Computed values

Mn2Rh3Al [Cmmm]; r²SCAN; maximum local magnetic moment: 3.87 μ_B; μ_0M_s: 0.00 T; magnitude of the spin polarisation P at the Fermi energy: 0.00 %; energy of the lowest non-ferromagnetic order relative to the ferromagnetic state: -35 meV per magnetic atom
B2 Co5 Ge1 Li2 [P4/mbm]; r²SCAN (remark: the magnetic order is undecided); maximum local magnetic moment: 1.07 μ_B; μ_0M_s: 0.07 T; magnitude of the spin polarisation P at the Fermi energy: 17 %
Ca1 Mn3 O12 V4 [C2/m]; r2SCAN+U; maximum local magnetic moment: 3.77 μ_B; μ_0M_s: 1.09 T; magnitude of the spin polarisation P at the Fermi energy: 100 %; energy of the lowest non-ferromagnetic order relative to the ferromagnetic state: 17 meV per magnetic atom
Mg1 Mn1 Te4 [P21/c]; r²SCAN; maximum local magnetic moment: 4.43 μ_B; μ_0M_s: 0.00 T; energy of the lowest non-ferromagnetic order relative to the ferromagnetic state: -49 meV per magnetic atom